DFT results

NbTaHfC3 (P3m1), (11-20) plane strained biaxially by +2.4% by PET-MAD-S 1.6 (machine-learned potential) => V/N 12 Å³/atom
In2Sr3O6 (I4/mmm) by SevenNet-0 (machine-learned potential) => formation enthalpy -2.2 eV atom⁻¹
AlIn4N2Sb3 (R3m), at the lattice parameters of In4AlN2As3 by PBEsol (remark: doubtful) => N(E) within ~0.2 eV of EF 0.259 states/eV per atom
Na2Rb2SeTe (P4mm) by SCAN => electron band mass 0.25 m_e